Relaxed structures from a DFT study of the gas-phase ligand exchange In(C2H5)(CH3)2 + Zn(C2H5)2 → In(C2H5)2(CH3) + Zn(C2H5)(CH3)

They can include metastable forms and fragments. Learned potentials proposed many of the starting structures.

The products' complex (8 C, 21 H, 1 In and 1 Zn atoms, singlet), relaxed in ωB97X-D3(BJ):
31
pbc="F F F"
In 0.647 0.928 0.694
C 0.069 -0.682 2.031
H 0.993 -1.033 2.525
H -0.293 -1.557 1.463
C -0.965 -0.257 3.078
H -1.218 -1.071 3.78
H -0.606 0.593 3.681
H -1.91 0.064 2.608
C -1.849 1.154 -0.456
H -2.832 1.101 -0.958
H -1.362 2.062 -0.848
H -2.074 1.314 0.611
C 0.669 2.962 1.38
H 0.659 3.667 0.535
H 1.575 3.16 1.976
H -0.204 3.169 2.018
Zn -1.054 -0.584 -0.994
C -0.63 -2.338 -1.74
H -1.565 -2.837 -2.049
H -0.07 -2.157 -2.677
C 0.179 -3.269 -0.825
H 1.117 -2.798 -0.484
H 0.456 -4.211 -1.33
H -0.385 -3.543 0.081
C 1.684 0.451 -1.172
H 1.7 -0.629 -1.388
H 2.731 0.713 -0.933
C 1.232 1.245 -2.402
H 1.895 1.092 -3.27
H 1.2 2.329 -2.199
H 0.216 0.962 -2.733

The reactants' complex (8 C, 21 H, 1 In and 1 Zn atoms, singlet), relaxed in ωB97X-D3(BJ):
31
pbc="F F F"
In 0.135 -1.183 -0.671
C 0.737 0.826 -1.268
H 0.671 1.548 -0.433
H 0.015 1.187 -2.019
C 2.159 0.831 -1.841
H 2.473 1.833 -2.184
H 2.25 0.15 -2.704
H 2.901 0.494 -1.099
C 1.621 -2.729 -0.78
H 2.538 -2.414 -0.257
H 1.268 -3.67 -0.332
H 1.889 -2.93 -1.83
C -1.972 -1.685 -0.504
H -2.643 -0.83 -0.324
H -2.126 -2.426 0.295
H -2.292 -2.149 -1.452
Zn -0.968 0.524 1.291
C -2.372 1.84 0.957
H -2.207 2.715 1.61
H -3.322 1.394 1.303
C -2.513 2.296 -0.503
H -1.61 2.821 -0.855
H -2.671 1.445 -1.186
H -3.364 2.986 -0.642
C 0.427 -0.669 2.066
H 0.489 -1.726 1.745
H 0.021 -0.763 3.092
C 1.835 -0.056 2.123
H 2.293 0.009 1.123
H 2.522 -0.641 2.757
H 1.817 0.971 2.526
